{"formula": "bixbyite In2O3", "case": "Be substitutional on In, 24d Wyckoff site with 6 oxygen neighbors, average site–O distance 2.19 Å", "xc": "DD-RSH-CAM", "r_min(Be–O), charge state q = +3 [Å]": 1.60, "displacement of Be from the lattice site in charge state +3 [Å]": 0.91, "r_min(Be–O), charge state q = +2 [Å]": 1.65, "displacement of Be from the lattice site in charge state +2 [Å]": 0.73, "r_min(Be–O), charge state q = +1 [Å]": 1.64, "displacement of Be from the lattice site in charge state +1 [Å]": 0.61}
{"formula": "MgO", "sg": "Fm-3m", "case": "Be on Mg's site", "xc": "HSE06", "remark": "this charge state isn't settled", "r_min(Be–O), charge state q = 0 [Å]": 1.65, "displacement of Be from the lattice site in charge state 0 [Å]": 0.61}
{"formula": "B-Ta2O5", "case": "Be substitutional on Ta", "xc": "r2SCAN", "remark": "this charge state isn't settled", "r_min(Be–O), charge state q = +3 [Å]": 1.57, "displacement of Be from the lattice site in charge state +3 [Å]": 1.64, "r_min(Be–O), charge state q = +2 [Å]": 1.63, "displacement of Be from the lattice site in charge state +2 [Å]": 1.63, "r_min(Be–O), charge state q = +1 [Å]": 1.56, "displacement of Be from the lattice site in charge state +1 [Å]": 0.92}
{"formula": "ZnInGaO4", "sg": "R3m", "case": "Be on In's site", "xc": "DD-RSH-CAM", "r_min(Be–O), charge state q = -1 [Å]": 1.65, "displacement of Be from the lattice site in charge state -1 [Å]": 0.86}
{"formula": "orthorhombic HfO2", "sg": "Pca21", "case": "Be substitutional on Hf", "xc": "HSE06", "remark": "this charge state isn't settled", "r_min(Be–O), charge state q = -2 [Å]": 1.55, "displacement of Be from the lattice site in charge state -2 [Å]": 1.04}